Simulation summary

With r2SCAN-D4//rev-vdW-DF2, we obtain for the sublimation Ga2(NHtBu)2Cl4(s) → Ga2(NHtBu)2Cl4(g) (P21/c molecular crystal with 2 formula units in the primitive unit cell) (remark: the same calculation in rev-vdW-DF2 missed its lab check on differences between like compounds) a static sublimation energy without vibrational contributions of 112.7 kJ/mol, a Δ_subH at 298 K of 108.8 kJ/mol and a van der Waals (D4) contribution to the static-lattice sublimation energy of 68.4 kJ/mol.
With PBE0-D4//rev-vdW-DF2, we obtain for solid Ru(cod)(C7H5F3) (C7H5F3 has SMILES FC(F)(F)c1ccccc1) (molecular crystal, space group P212121, 4 formula units per primitive cell) (remark: the same calculation in rev-vdW-DF2 missed its lab check on differences between like compounds) a static sublimation energy without vibrational contributions of 93.8 kJ/mol, a ΔH_sub(298 K) estimated as ΔE_static − 2RT of 88.8 kJ/mol and a van der Waals (D4) contribution to the static-lattice sublimation energy of 103.0 kJ/mol.
Calculations on solid Ru(C5H4Cl)(C5H5) (C5H4Cl has SMILES Clc1cc[cH-]c1) (P21/c molecular crystal, 8 f.u. per primitive unit cell, hypothetical packing using the Fe analogue as template, disorder reduced to one ordered configuration) with r2SCAN-D4//rev-vdW-DF2 (remark: the same calculation in rev-vdW-DF2 missed its lab check on differences between like compounds) yield a static sublimation energy without vibrational contributions of 79.7 kJ/mol, a ΔH_sub(298 K) estimated as ΔE_static − 2RT of 74.8 kJ/mol and a van der Waals (D4) contribution to the static-lattice sublimation energy of 50.9 kJ/mol.
With r2SCAN+rVV10//rev-vdW-DF2, we obtain for solid In(iPr-guan)(NMe2)2 (molecular solid, space group: P21/c, formula units per primitive cell: 4, packing: hypothetical, from the Ga analog) (remark: the same calculation in rev-vdW-DF2 missed its lab check on differences between like compounds; the real compound may be bridged, and far less volatile) a static sublimation energy without vibrational contributions of 123.6 kJ/mol and a ΔH_sub(298 K) estimated as ΔE_static − 2RT of 118.6 kJ/mol.
With rev-vdW-DF2, we obtain for the sublimation 1/2 Ga2(C4H11N2)2(Me)4(s) → GaC6H17N2(g) (C4H11N2 has SMILES CC(C)(C)N[NH-]) (molecular crystal, space group Pca21, 4 formula units per primitive cell, an ordered model of a disordered crystal) (remark: this method missed its lab check on differences between like compounds; this functional's sublimation energies depend on the pseudopotentials) a static sublimation energy without vibrational contributions of 141.1 kJ/mol and a ΔH_sub(298 K) estimated as ΔE_static − 2RT of 136.2 kJ/mol.
Calculations on solid Co(C8H17N4)2 (C8H17N4 has SMILES CN(C)N=CC=N[N-]C(C)(C)C) (molecular crystal, space group P-1, 2 formula units per primitive cell) with PBE0-D4//rev-vdW-DF2 (remark: the same calculation in rev-vdW-DF2 missed its lab check on differences between like compounds) yield a static sublimation energy without vibrational contributions of 116.1 kJ/mol, a ΔH_sub(298 K) estimated as ΔE_static − 2RT of 111.1 kJ/mol and a van der Waals (D4) contribution to the static-lattice sublimation energy of 128.7 kJ/mol.
Calculations on solid Sn(C8H14NS2)2(Me)2 (C8H14NS2 has SMILES CN(C(=S)[S-])C1CCCCC1) (molecular crystal, space group Pnma, 4 formula units per primitive cell) with rev-vdW-DF2 (remark: this method missed its lab check on differences between like compounds; this functional's sublimation energies depend on the pseudopotentials) yield a static sublimation energy without vibrational contributions of 190.9 kJ/mol, a ΔH_sub(298 K) estimated as ΔE_static − 2RT of 186.0 kJ/mol, an intermolecular cohesive energy (molecules fixed in their crystal conformation) of 198.6 kJ/mol and an energy change upon gas-phase geometry optimization of a molecule extracted from the crystal of -7.6 kJ/mol.
With PBE0-D4//rev-vdW-DF2, we obtain for solid Ga(hfac)(Me)2 (molecular crystal, space group I41/a, 8 formula units per primitive cell, hypothetical packing copied from the In analogue, an ordered model of a disordered crystal) (remark: the same calculation in rev-vdW-DF2 missed its lab check on differences between like compounds) a static sublimation energy without vibrational contributions of 65.7 kJ/mol, a ΔH_sub(298 K) estimated as ΔE_static − 2RT of 60.8 kJ/mol and a van der Waals (D4) contribution to the static-lattice sublimation energy of 74.6 kJ/mol.
Calculations on solid Zn(C14H28N3OS)2 (C14H28N3OS has SMILES CC(C)N(C(=O)N=C([S-])N(C(C)C)C(C)C)C(C)C) (molecular crystal, space group P21, 2 formula units per primitive cell) with r2SCAN+rVV10//rev-vdW-DF2 (remark: the same calculation in rev-vdW-DF2 missed its lab check on differences between like compounds) yield a static sublimation energy without vibrational contributions of 187.6 kJ/mol and a Δ_subH at 298 K of 184.9 kJ/mol.
With r2SCAN-D4//rev-vdW-DF2, we obtain for the sublimation of NbOCl3 (one-dimensional polymer, space group P-421m, primitive-cell Z = 4) (remark: the same calculation in rev-vdW-DF2 missed its lab check on differences between like compounds) a static sublimation energy without vibrational contributions of 115.5 kJ/mol, a Δ_subH at 298 K of 111.3 kJ/mol and a van der Waals (D4) contribution to the static-lattice sublimation energy of 30.5 kJ/mol.
Calculations on solid Ti(C12H26N2O2)(OiPr)2 (C12H26N2O2 has SMILES CN(CCN(C)CC(C)(C)[O-])CC(C)(C)[O-]) (P-1 molecular crystal with 2 formula units in the primitive unit cell) with r2SCAN+rVV10//rev-vdW-DF2 (remark: the same calculation in rev-vdW-DF2 missed its lab check on differences between like compounds) yield a static sublimation energy without vibrational contributions of 129.0 kJ/mol and a ΔH_sub(298 K) estimated as ΔE_static − 2RT of 124.0 kJ/mol.
With r2SCAN-D4//rev-vdW-DF2, we obtain for Mg(C6H13N)(C5H5)2(s) (C6H13N = NC1CCCCC1 in SMILES notation) (P21/c molecular crystal with 8 formula units in the primitive unit cell) (remark: the same calculation in rev-vdW-DF2 missed its lab check on differences between like compounds; the molecule's bonding changes as it leaves the crystal) a static sublimation energy without vibrational contributions of 126.4 kJ/mol, a ΔH_sub(298 K) estimated as ΔE_static − 2RT of 121.5 kJ/mol and a van der Waals (D4) contribution to the static-lattice sublimation energy of 67.3 kJ/mol.
Calculations on the sublimation 1/2 Ga2(NHtBu)2H4(s) → GaC4H12N(g) (molecular crystal, space group Pccn, 4 formula units per primitive cell) with r2SCAN-D4//rev-vdW-DF2 (remark: the same calculation in rev-vdW-DF2 missed its lab check on differences between like compounds) yield a static sublimation energy without vibrational contributions of 146.0 kJ/mol and a ΔH_sub(298 K) estimated as ΔE_static − 2RT of 141.0 kJ/mol.
With r2SCAN+rVV10//rev-vdW-DF2, we obtain for the sublimation of 1/2 Nb2Cl10(s) to NbCl5(g) (P21/c molecular crystal with 2 formula units in the primitive unit cell) (remark: the same calculation in rev-vdW-DF2 missed its lab check on differences between like compounds) a static sublimation energy without vibrational contributions of 87.8 kJ/mol and a Δ_subH at 298 K of 83.0 kJ/mol.
Calculations on the sublimation 1/2 Zn2(C14H25N2Si)2(Me)2(s) → ZnC15H28N2Si(g) (C14H25N2Si has SMILES CC(C)C(C)(C)[Si](C)(C)[N-]Cc1ccccn1) (P21/c molecular crystal with 2 formula units in the primitive unit cell) with r2SCAN-D4//rev-vdW-DF2 (remark: the same calculation in rev-vdW-DF2 missed its lab check on differences between like compounds) yield a static sublimation energy without vibrational contributions of 140.8 kJ/mol and a ΔH_sub(298 K) estimated as ΔE_static − 2RT of 135.8 kJ/mol.
With PBE0-D4//rev-vdW-DF2, we obtain for solid Ti(C5Me5)2(NH2) (P21/c molecular crystal with 4 formula units in the primitive unit cell) (remark: the same calculation in rev-vdW-DF2 missed its lab check on differences between like compounds) a static sublimation energy without vibrational contributions of 96.9 kJ/mol, a ΔH_sub(298 K) estimated as ΔE_static − 2RT of 91.9 kJ/mol and a van der Waals (D4) contribution to the static-lattice sublimation energy of 112.0 kJ/mol.
With rev-vdW-DF2, we obtain for solid C22H49N3Si3 (SMILES C[Si](C)(C)N(C(=NC1CCCCC1)N([Si](C)(C)C)[Si](C)(C)C)C1CCCCC1) (P-1 molecular crystal with 2 formula units in the primitive unit cell) (remark: this method missed its lab check on differences between like compounds; this functional's sublimation energies depend on the pseudopotentials) a static sublimation energy without vibrational contributions of 142.7 kJ/mol, a Δ_subH at 298 K of 140.1 kJ/mol, an intermolecular cohesive energy (molecules fixed in their crystal conformation) of 149.2 kJ/mol and an energy change upon gas-phase geometry optimization of a molecule extracted from the crystal of -6.6 kJ/mol.
Calculations on solid Cu(C7H12NS2)2 (C7H12NS2 has SMILES S=C([S-])N1CCCCCC1) (P21/c molecular crystal with 2 formula units in the primitive unit cell) with r2SCAN-D4//rev-vdW-DF2 (remark: the same calculation in rev-vdW-DF2 missed its lab check on differences between like compounds) yield a static sublimation energy without vibrational contributions of 172.5 kJ/mol, a ΔH_sub(298 K) estimated as ΔE_static − 2RT of 167.5 kJ/mol and a van der Waals (D4) contribution to the static-lattice sublimation energy of 106.0 kJ/mol.
Calculations on solid In(C17H32N3)(Me)2 (C17H32N3 has SMILES CCN(CC)C(=NC1CCCCC1)[N-]C1CCCCC1) (molecular solid, space group: C2/c, formula units per primitive cell: 2, packing: hypothetical, from the Al analog) with PBE0-D4//rev-vdW-DF2 (remark: the same calculation in rev-vdW-DF2 missed its lab check on differences between like compounds; the real compound may be bridged, and far less volatile) yield a static sublimation energy without vibrational contributions of 112.0 kJ/mol, a ΔH_sub(298 K) estimated as ΔE_static − 2RT of 107.0 kJ/mol and a van der Waals (D4) contribution to the static-lattice sublimation energy of 128.7 kJ/mol.
Calculations on the sublimation Cu2(iPr-amd)2(s) → Cu2(iPr-amd)2(g) (molecular crystal, space group C2/c, 4 formula units per primitive cell) with PBE0-D4//rev-vdW-DF2 (remark: the same calculation in rev-vdW-DF2 missed its lab check on differences between like compounds) yield a static sublimation energy without vibrational contributions of 126.3 kJ/mol, a Δ_subH at 298 K of 122.6 kJ/mol and a van der Waals (D4) contribution to the static-lattice sublimation energy of 142.4 kJ/mol.
Calculations on solid Zr(C7H13N2)2(NEt2)2 (C7H13N2 has SMILES CN=C(C)C=C(C)[N-]C) (P21/c molecular crystal with 4 formula units in the primitive unit cell) with r2SCAN+rVV10//rev-vdW-DF2 (remark: the same calculation in rev-vdW-DF2 missed its lab check on differences between like compounds) yield a static sublimation energy without vibrational contributions of 154.1 kJ/mol and a ΔH_sub(298 K) estimated as ΔE_static − 2RT of 149.2 kJ/mol.